Calculated properties

Formula & System & Theory & Remark & E(+2/+1) − E$_V$ in terms of the 4H-SiC valence band edge [eV] & +2/+1 charge-transition level with respect to the 4H-SiC CBM, positive below it [eV] & E(+2/+1) − E$_V$, with E$_V$ of amorphous SiO$_2$ [eV] & E$_C$ − E$_t$ (+2/+1, a-SiO$_2$) [eV] \\
\hline
C_i near the interface of nitrided SiO$_2$ with polar-face 4H-SiC & 5.6 Å into the amorphous SiO2 from interface 1, the Si face, (0001), of 4H-SiC against nitrided SiO2, bonded to 1 O + 1 Si at charge +2, bonded to 1 O + 2 Si at charge -1 & HSE & one site in one model; one charge is only metastable; includes a wider rearrangement of the stack; not converged with the cell's size; this method missed its lab check & -0.41 & 3.55 & 2.10 & 5.37 \\